Al(CH3CH(CH2)CH3)Br adsorbed on Al-terminated D023-ZrAl3(110)
functional: rev-vdW-DF2
net QTAIM charge on the adsorbate: -0.58 e
work-function difference between the surface with and without the adsorbate, one adsorbate per 1.47 nm²: 0.01 eV
highest harmonic wavenumber of the adsorbate: 2999 cm-1

bare bixbyite Sc2O3(111), reaction Sc* + CH3OH(g) → Sc(OCH3)* + H* (on O) at a top Sc atom (originally bonded to 5 O), 1.67 nm² cell
functional: RPBE//r²SCAN+rVV10
remark: not checked against measurements
ΔE_rxn for the ligand-uptake step: -1.15 eV

HF attack on a Si(GeH3)(OH)2-GeH3 cluster representing SiGe with Si–Ge bond rupture in aqueous medium, associative path, 1 extra explicit water, 1 M etchant
functional: ωB97M-V/SMD//B3LYP-D4
remark: this method missed its lab check; the change with temperature is unreliable; ωB97M-V's barriers for Ge and SiGe are far above those from measured etch rates
activation free energy at 80 °C (largest rise from the reactants or any earlier minimum): 88.1 kJ mol⁻¹
decadic logarithm of the Eyring–Polanyi rate per bond in s⁻¹ at 80 °C with etchant at 1 mol dm⁻³: -0.2

surface reaction Al(CH3)2Cl* + RuF5* ⟶ Al(CH3)2ClF* + RuF4* on the Al/Ru-terminated RuAl(110) slab
functional: RPBE//rev-vdW-DF2
remark: the path may rise further; only an estimate, as no saddle converged; further bonds break past the saddle
transition-state energy relative to the separately adsorbed reactants: 0.19 eV

alpha-alumina (R-3c, No. 167), substitutional Si impurity at the Al site complexed with an O self-interstitial, charge 0, spin 1/2, about C1 symmetry, nucleus: Si with 6 O at 1.70 to 1.95 Å, part of the defect, 3.72 Å from the atom with the most spin
functional: HSE06
remark: this charge is never the stable one; the isotropic part lacks core polarization
²⁹Si isotropic hyperfine coupling constant: -13.6 MHz
axial component b of the ²⁹Si hyperfine tensor (A∥ = a + 2b): -1.20 MHz

amorphous Ga-Zn oxide (Ga:Zn = 1:2), 24 Ga atoms, defect-free, quenched sample 3
functional: r2SCAN
remark: such values missed their lab check; a learned potential made the glass
mean absolute C_Q(⁷¹Ga) (all sites): 14.0 MHz
average absolute nuclear quadrupole coupling constant (C_Q) of ⁷¹Ga for the 23 sites with 4-fold oxygen coordination: 14.3 MHz

S at the (11-23)[1-100] symmetric tilt grain boundary in hcp Ru, 1.21 solute atoms per nm²
functional: RPBE
remark: the same calculation in r2SCAN missed its lab check
energy change on moving the solute from its most stable bulk Ru site to the most stable segregation site (negative if bound): -1.96 eV

gallium nitride (GaN), interstitial Mo (Mo_i) diffusion, path: the lowest for long-range travel within one plane, charge +3
functional: HSE06
remark: a change of spin could lower the barrier; the supercell may bias an open shell's anisotropy; a doubtful electronic state; not checked against measurements
minimum eigenvalue of ΔP_ij = P_ij(saddle) − ⟨P_ij(ground state)⟩, averaged over orientations, P being the elastic dipole tensor (positive for expansion): 2.1 eV
middle principal value of the elastic dipole difference between the transition state and the orientational average of the ground state, positive for expansion: 3.6 eV
maximum eigenvalue of the elastic dipole difference P_saddle − ⟨P_gs⟩, with ⟨ ⟩ the average over orientations (positive = expansive): 9.6 eV

HF attack on a Ge(SiH3)(OH)F-SiH3 cluster representing SiGe with Ge–Si bond rupture in aqueous medium, associative pathway, 3 additional explicit waters, etchant concentration 1 mol/L
functional: r²SCAN-D4/SMD//B3LYP-D4
remark: this method missed its lab check; ωB97M-V's barriers for Ge and SiGe are far above those from measured etch rates
activation free energy at 25 °C (largest rise from the reactants or any earlier minimum): 151.7 kJ mol⁻¹
decadic logarithm of the Eyring–Polanyi rate per bond in s⁻¹ at 25 °C with etchant at 1 mol dm⁻³: -13.8

HfI4 adsorbed on Si-terminated HfSi(210) (axes b < c < a)
functional: rev-vdW-DF2
closest Hf(ads)–Si(surf) contact: 2.57 angstrom
shortest Hf_ads–Hf_surf distance: 3.15 angstrom
closest I(ads)–Hf(surf) contact: 2.97 angstrom
maximum Hf–I bond distance in the adsorbate: 3.04 angstrom

amorphous oxide of In and Ga in the atomic ratio 2:1, O atom (bonded to 2 In and 1 Ga; 2.90 Å from the defect) at interstitial H (charge -1; as a hydroxyl; nearest metals In at 2.1 Å, In at 2.4 Å, In at 2.4 Å, In at 2.7 Å and In at 2.8 Å)
functional: HSE06 on r²SCAN geometries
remark: such values missed their lab check; a learned potential made the glass; the structure isn't a minimum in HSE06; it may ionize in a larger cell; metals trap two of the electrons, and in HSE06 such forms are almost never as stable as charge +1
oxygen-17 quadrupolar coupling C_Q: 4.11 MHz

pristine (0001) facet of Ti, ordered monolayer of the thiol C10H5F17S (R-SH → RS* + ½ H2, R = 1H,1H,2H,2H-perfluorodecyl), Γ = 2.25 molecules nm⁻², 1/cell
functional: BEEF-vdW on rev-vdW-DF2 geometries
remark: not checked against measurements; r2SCAN+rVV10's magnetism here may be an artefact
WF of the uncoated surface: 4.53 eV

clean (-111) face of ZrO2 in the monoclinic phase, C atom (bonded to 2 O and C, and to O of the surface) of intact adsorbed CF3COOH, adsorbate coverage of 0.75 per nm²
functional: r²SCAN+rVV10
remark: at best metastable, as a reacted form is lower; a bond of the surface opens
smallest bond length d(C–O): 1.31 angstrom
largest bond length d(C–O): 1.47 angstrom
d_C-C: 1.55 angstrom
r(C_ads–O_surf): 1.40 angstrom
z − z(top heavy atom of the adsorbate-free surface): 0.9 angstrom

[WO2(C6H4O2)2]²⁻ anion in water, octahedral, singlet, ligand bound by 4 phenolic O; ligand, in any protonation state: catecholate
functional: B3LYP-D4/C-PCM with 12 explicit outer waters
average W–O_phenol distance: 2.058 angstrom
average W–O(oxo) bond length: 1.776 angstrom
no. of H-bonds donated to outer H₂O: 0.00
number of hydrogen bonds accepted from outer-sphere water molecules: 8

regular Si-Si bond + F near the SiO2/Si(001) interface (model 2), at a depth of 1.9 Å in the Si from interface 1
functional: HISS
remark: one site in one model; shallow levels aren't counted; the passivant doesn't stay bonded at the defect; the defect moves or rebonds away from this site; its rebonding leaves an atom further out short of a bond
q(E_F = E_VBM), Si: 1 e
thermodynamically stable charge state for E_F at the Si CBM: -1 e

SiH2I2 at the H-terminated 4H-SiC(0001) surface, one H atom per topmost Si, non-dissociative adsorption, θ = 1.02 nm⁻²
functional: RPBE-D3//r²SCAN+rVV10
remark: not checked against measurements
E_ads (negative for stable adsorption): -0.36 eV

adsorbed SiH3Cl → adsorbed SiH2Cl + adsorbed H on Ni/Si-terminated NiSi(111) bearing 1.3 iPr-amd ligands per nm², 1.54 nm² cell, iPr-amd: N,N'-diisopropylacetamidinate
functional: harmonic transition-state theory on optB88-vdW//rev-vdW-DF2
remark: the same calculation in rev-vdW-DF2 missed its lab check on clean surfaces' barriers; an adsorbed state may be short-lived; getting through the layer probably has a higher barrier; no saddle, as the path falls straight to the products
log₁₀ of the forward rate constant k_f (s⁻¹) at 200 °C: 8.4
log₁₀ of the forward rate constant k_f (s⁻¹) at 300 °C: 8.9
log₁₀ of the forward rate constant k_f (s⁻¹) at 400 °C: 9.2

cadmium telluride (CdTe), substitutional Hf impurity at the Cd site, charge +2, atom: Te with 1 Hf at 2.75 Å and 3 Cd at 2.98 to 2.99 Å, 2.8 Å from the defect
functional: r²SCAN ΔSCF
remark: such values missed their lab check, which had only other elements
change in tellurium 3d binding energy from its perfect-crystal value: 0.82 eV
Te 3d initial-state CLS vs. defect-free bulk: 0.75 eV
screening contribution to the Te 3d binding-energy shift with respect to the pristine crystal: 0.07 eV

amorphous In-Ga-Zn oxide (In:Ga:Zn = 1:4:1), O atom (neighbours Ga at 1.85 Å (which has 4 O), Ga at 1.87 Å (4 O), In at 2.28 Å (6 O); 2.49 Å from the defect) at an O vacancy (charge 0; the missing O was bonded to 2 Ga and 1 Zn; nearest metals Ga at 1.6 Å, Zn at 1.7 Å, Ga at 2.2 Å, Ga at 2.6 Å and In at 3.3 Å), 1 eV broadening, energy scale calibrated to ZnO's measured peak
functional: r²SCAN with half a core hole
remark: such values missed their lab check; a learned potential made the glass
photon energy at which the O K-edge absorption cross section first reaches 0.25 Mb: 531.90 eV
spectral centroid E_c of the oxygen K-edge absorption in the range 528 to 548 eV: 538.76 eV
O K-edge XAS peak position (1st of 4 peaks): 534.3 eV
O K-edge XAS peak position (peak 2 of 4): 537.1 eV
O K-edge photoabsorption peak location (no. 3 of 4): 539.4 eV
energy of the 4th of 4 peaks in the oxygen K-edge X-ray absorption spectrum: 542.3 eV

clean β-Si3N4(0001) surface, surface N atom (bonded to 3 Si, and to Si of the adsorbate; level with the adsorbate-free surface's top heavy atom) beside intact adsorbed SiF4, adsorbate coverage of 0.67 per nm²
functional: r²SCAN+rVV10
remark: the surface is metastable, as it has a lower form; partly dissociated, with a bond stretched by over 18%; at best metastable, as a reacted form is lower
smallest bond length d(N–Si): 1.78 angstrom
largest bond length d(N–Si): 1.92 angstrom
N(surface)-Si(adsorbate) bond distance: 1.82 angstrom

Ge (Fd-3m), interstitial C at the Lomer edge dislocation, Burgers vector 1/2⟨110⟩, line along ⟨110⟩, glide plane (001), core structure: 5/7 ring, one defect per 16.1 Å of line
functional: HSE06 on r²SCAN geometries
remark: the same calculation in r2SCAN missed its lab check in Si; may be much too strong, as the cell's other dislocations add to the shear; an electronic state is unsure; the crystal between the cell's cores is strongly sheared
segregation energy to the dislocation with E_F at VBM + 0.05 eV, sign chosen so that positive means attraction: 1.59 eV
segregation energy to the dislocation with E_F at VBM + 0.14 eV, sign chosen so that positive means attraction: 1.68 eV

amorphous In-Ga oxide (In:Ga = 1:2), O atom (of a hydroxyl; neighbours Ga at 2.06 Å (which has 6 O), Ga at 2.08 Å (4 O), In at 2.23 Å (6 O); H at 1.034 Å; 1.03 Å from the defect) at interstitial H (charge -1; as a hydroxyl; nearest metals In at 2.5 Å, In at 2.5 Å, Ga at 2.5 Å, Ga at 2.6 Å and In at 2.6 Å)
functional: r2SCAN
remark: not checked against measurements; a learned potential made the glass; metals trap two of the electrons, and in HSE06 such forms are almost never as stable as charge +1; without the cell's charged background, about 0.2 eV higher per unit of positive charge; with the core hole its sign may differ
initial-state oxygen 1s core-electron binding energy minus its mean value in the film without defects: 0.18 eV
initial-state O 1s core-level shift (CLS) from the same atom's binding energy in the pristine structure: 0.53 eV

Sn replacing Si at the (131) twin boundary in C54-phase TiSi2, substituting on the most compressed Si site, one solute atom per 0.73 nm², with a the shortest axis and c the longest
functional: r2SCAN
remark: not checked against measurements
solute binding energy relative to a substitutional site in bulk TiSi2, negative if bound: 0.25 eV

gallium phosphide (GaP), substitutional Cd impurity at the Ga site complexed with a substitutional O impurity at the P site, charge -1, spin 1/2, about C3v symmetry, nucleus: Ga with 4 P at 2.36 to 2.37 Å, 3.99 Å from the atom with the most spin, mean of 3 alike
functional: r²SCAN on HSE06 geometries
remark: this charge is never the stable one; probably depends on the cell's size; rough, as it's sensitive to the k-mesh; the isotropic part lacks core polarization; in a test radical the isotropic part was over 25% off the all-electron value
Fermi contact term for ⁶⁹Ga: 30.6 MHz
⁶⁹Ga anisotropic hyperfine parameter b (A∥ = a + 2b): 1.48 MHz

cubic tungsten (W) (Pm-3n, No. 223), one helium atom captured by a single vacancy, minimum-energy V_W site, He neighbors: 14 W
functional: PBEsol on rescaled r²SCAN geometries
remark: not checked against measurements
binding energy E_b between the vacancy and the He interstitial (zero-point vibrations omitted, positive if binding is favourable): 3.78 eV
trapping energy of interstitial helium at the vacancy (positive if trapping is favourable, including r2SCAN zero-point energy): 3.79 eV

baddeleyite-type hafnium oxide, substitutional Nb impurity at the Hf site complexed with an interstitial F atom, charge -2, spin 1, about C1 symmetry, nucleus: Hf with 7 O at 2.01 to 2.27 Å, 3.37 Å from the atom with the most spin
functional: r²SCAN on HSE06 geometries
Voronoi spin population of the atom: 0.008 electrons

bare Al(111), band of the rock of CH3 bonded to N (the 3rd highest in wavenumber of 3 such; one mode per cell) at the reacting site before the step SiMe3* → SiMe2* + Me* (earlier: SiMe3(NMe2) dissociates at its bond to NMe2), 1.1 nm² cell
functional: rev-vdW-DF2
remark: such values missed their lab check in r2SCAN+rVV10
ω_harm: 1064 cm-1

gaseous Cu(acac)(NCMe), name: (acetonitrile)(acetylacetonato)copper
functional: G0W0@ωB97X-D3(BJ)//ωB97X-D3(BJ)
remark: not checked against measurements
ionization energy of occupied level 25, counted from the highest, degenerate levels grouped: 29.8 eV
ionization energy of occupied level 26, counted from the highest, degenerate levels grouped: 30.3 eV

clean AlN(000-1) slab with Al adatoms in 2×2 periodicity, reaction AlCl3(g) → AlCl2* + Cl* (dissociative adsorption; AlCl2 goes to the N rest atom and Cl to the Al adatom) at an adatom and the nearest rest atom (bare Al and bare N), in-plane supercell area of 1.00 nm²
functional: HSE06-D3(BJ)//r²SCAN+rVV10
remark: r2SCAN+rVV10 missed its lab check on barriers
transition-state energy above the adsorbed reactants: 0.55 eV
ΔE‡ relative to separated reactants: -5.20 eV
E_a (reverse): 1.36 eV

O vacancy plus H close to the interface between SiO2 and a polar face of GaN, 2.5 Å into amorphous SiO2 from interface 1 (Ga face, (0001), of GaN)
functional: HSE06
remark: one site in one model
total spin magnetisation in charge state 0: 1 Bohr magnetons
shortest bond length of the H atom, to Si, charge state 0: 1.587 angstrom
intrinsic atomic orbital (IAO) partial charge of H in charge state 0: -0.26 e
maximum Hirshfeld spin moment on a single atom (Ga), charge state 0: 0.50 Bohr magnetons

amorphous oxide of Ga and Zn in the atomic ratio 1:5, O atom (bonded to 1 Ga and 3 Zn; to 1 Ga and 2 Zn without the defect; 2.70 Å from the defect) at interstitial H (charge -1; as H on metal; nearest metals Zn at 1.7 Å, Zn at 2.0 Å, Zn at 2.4 Å, Zn at 2.5 Å and Zn at 2.9 Å)
functional: LAK on r²SCAN geometries
remark: such values missed their lab check; a learned potential made the glass; usually not the lowest form at this charge
oxygen-17 quadrupolar coupling C_Q: 3.06 MHz

MgO (Fm-3m), Tc on Mg's site, charge +2, spin 3/2, about Oh symmetry
functional: DD-PBE0 on HSE06 geometries
sum of Mg atomic spin populations: 0.01 electrons
sum of O atomic spin populations: 0.57 electrons
sum of Tc atomic spin populations: 2.42 electrons